Calculated properties

Formula	Space group	Case	Method	Result
monoclinic ZrO2	P21/c	W on Zr's site, charge -1, spin 3/2, about C1 symmetry, nucleus: O with 2 Zr at 2.04 to 2.13 Å and 1 W at 2.12 Å, 2.12 Å from the atom with the most spin	DFT-HSE06	¹⁷O isotropic hyperfine coupling constant 2.57 MHz; A_dip(¹⁷O) (A∥ = A_iso + 2A_dip) 1.20 MHz; ¹⁷O quadrupolar coupling constant CQ -2.22 MHz; asymmetry of the EFG tensor 0.35; spin-up minus spin-down electron count in the atom's Voronoi cell 0.081 electrons; site-projected net spin of s character (PAW sphere) -0.001 electrons
monoclinic HfO2	P2_1/c	Pd on the Hf site, charge +2, spin 1, about C1 symmetry, nucleus: O with 1 Pd at 2.00 Å and 2 Hf at 2.29 to 2.39 Å, with the most spin	DFT-HSE06	¹⁷O isotropic hyperfine coupling constant -31.5 MHz; A_dip(¹⁷O) (A∥ = A_iso + 2A_dip) -61.5 MHz; ¹⁷O quadrupolar coupling constant CQ -11.7 MHz; asymmetry of the EFG tensor 0.77; spin-up minus spin-down electron count in the atom's Voronoi cell 0.866 electrons; site-projected net spin of s character (PAW sphere) 0.014 electrons
alpha-Al2O3	R-3c	Ga on Al's site next to interstitial Cu, charge +3, spin 1, about C1 symmetry, nucleus: O with 4 Al at 1.91 to 2.12 Å and 1 Cu at 1.92 Å, 1.92 Å from the atom with the most spin, the lower in isotropic coupling's size of 2 such	PBEsol on HSE06 geometries	¹⁷O isotropic hyperfine coupling constant -15.0 MHz; A_dip(¹⁷O) (A∥ = A_iso + 2A_dip) -14.3 MHz; ¹⁷O quadrupolar coupling constant CQ -3.31 MHz; spin-up minus spin-down electron count in the atom's Voronoi cell 0.161 electrons